DFT results

Compound & Space group & Functional & Result \\
\hline
BaRh$_{2}$AsP & Cmcm & DFT (r2SCAN) & Ba 5p orbital occupancy per atom 6.0; centroid of the occupied Ba 5p PDOS (E$_{F}$ = 0) -14.23 eV; Rh 4d orbital occupancy per atom 8.3; centroid of the occupied Rh 4d PDOS (E$_{F}$ = 0) -3.61 eV; As 4s orbital occupancy per atom 1.7; centroid of the occupied As 4s PDOS (E$_{F}$ = 0) -11.88 eV \\
Cu$_{2}$SbTe & P$\bar{6}$m2 & DFT (r2SCAN) & Cu 3d orbital occupancy per atom 9.7; centroid of the occupied Cu 3d PDOS (E$_{F}$ = 0) -3.42 eV; Sb 5s orbital occupancy per atom 1.8; centroid of the occupied Sb 5s PDOS (E$_{F}$ = 0) -9.41 eV; Sb 5p orbital occupancy per atom 3.5; centroid of the occupied Sb 5p PDOS (E$_{F}$ = 0) -3.48 eV \\
YScInGa & P4mm & DFT (r2SCAN) & In 5p orbital occupancy per atom 2.3; centroid of the occupied In 5p PDOS (E$_{F}$ = 0) -2.58 eV; Ga 4s orbital occupancy per atom 1.2; centroid of the occupied Ga 4s PDOS (E$_{F}$ = 0) -6.63 eV; Ga 4p orbital occupancy per atom 2.3; centroid of the occupied Ga 4p PDOS (E$_{F}$ = 0) -2.43 eV \\
Na$_{2}$PbCdTe$_{4}$ & I$\bar{4}$ & r2SCAN+rVV10 & Cd 4d orbital occupancy per atom 10; band center ε_4d − E$_{VBM}$ of occupied Cd states -8.14 eV; Pb 6s orbital occupancy per atom 1.6; band center ε_6s − E$_{VBM}$ of occupied Pb states -8.66 eV; Pb 6p orbital occupancy per atom 2.1; Te 5s orbital occupancy per atom 1.8 \\
Sn$_{4}$SbTe$_{7}$ & P$\bar{3}$m1 & r2SCAN+rVV10 & Te 5s orbital occupancy per atom 1.8; centroid of the occupied Te 5s PDOS (E$_{F}$ = 0) -11.19 eV; Te 5p orbital occupancy per atom 4.2; centroid of the occupied Te 5p PDOS (E$_{F}$ = 0) -2.70 eV \\
MnRh$_{2}$As & Immm & DFT (r2SCAN) & As 4p orbital occupancy per atom 3.5; centroid of the occupied As 4p PDOS (E$_{F}$ = 0) -5.46 eV \\
TaOBr$_{3}$ & C2/m & r2SCAN+rVV10 & Ta 5d orbital occupancy per atom 2.7; band center ε_5d − E$_{VBM}$ of occupied Ta states -3.17 eV; O 2p orbital occupancy per atom 4.8; band center ε_2p − E$_{VBM}$ of occupied O states -3.19 eV; Br 4p orbital occupancy per atom 5.2; band center ε_4p − E$_{VBM}$ of occupied Br states -1.61 eV \\
NpGe$_{2}$F$_{8}$ & C2/m & r2SCAN+rVV10 & Ge 4p orbital occupancy per atom 1.0; band center ε_4p − E$_{VBM}$ of occupied Ge states -3.68 eV; F 2p orbital occupancy per atom 5.5; band center ε_2p − E$_{VBM}$ of occupied F states -4.24 eV \\
CeMg$_{2}$H$_{7}$ & P4$_{1}$2$_{1}$2 & DFT (r2SCAN) & Ce 5d orbital occupancy per atom 2.1; band center ε_5d − E$_{VBM}$ of occupied Ce states -4.38 eV; Ce 4f orbital occupancy per atom 1.2; band center ε_4f − E$_{VBM}$ of occupied Ce states -0.42 eV; H 1s orbital occupancy per atom 1.4; band center ε_1s − E$_{VBM}$ of occupied H states -4.47 eV \\
WMo$_{2}$Te$_{4}$Se$_{2}$ & P3m1 & r2SCAN+rVV10 & W 5d orbital occupancy per atom 5.2; band center ε_5d − E$_{VBM}$ of occupied W states -2.43 eV; Mo 4d orbital occupancy per atom 5.3; band center ε_4d − E$_{VBM}$ of occupied Mo states -2.79 eV; Te 5s orbital occupancy per atom 1.8; band center ε_5s − E$_{VBM}$ of occupied Te states -11.38 eV \\
K$_{2}$Ag$_{2}$HfTe$_{4}$ & C222 & r2SCAN+rVV10 & K 3p orbital occupancy per atom 6.0; band center ε_3p − E$_{VBM}$ of occupied K states -14.47 eV; Ag 4d orbital occupancy per atom 9.9; band center ε_4d − E$_{VBM}$ of occupied Ag states -4.20 eV; Hf 5d orbital occupancy per atom 3.0; band center ε_5d − E$_{VBM}$ of occupied Hf states -2.34 eV \\
KCuFe(PO4)2 & P21/c & r2SCAN+U & P 3p orbital occupancy per atom 1.0; band center ε_3p − E$_{VBM}$ of occupied P states -5.11 eV; O 2p orbital occupancy per atom 5.1; band center ε_2p − E$_{VBM}$ of occupied O states -2.96 eV \\